Q: What does SCAN give for spherocobaltite (CoCO3)?
A: The calculated highest occupied to lowest unoccupied eigenvalue gap is 1.864 eV.

Task: estimate the revPBE result for a freestanding sheet of Hf4 S7 Te1.
Answer: conduction band minimum below the vacuum level 4.88 eV

Q: What does DFT-PBE give for the (11-20) facet of Mg1 O2 Pt1 in R-3m, no. 166 (5.9 Å film)?
A: The γ_surf is 0.92 J m⁻².

Task: estimate the DFT-PBE result for the neutral point defect V_Cr in CuAl2-type CrSb2 (24-atom cell, Cr-rich).
Answer: formation energy -0.24 eV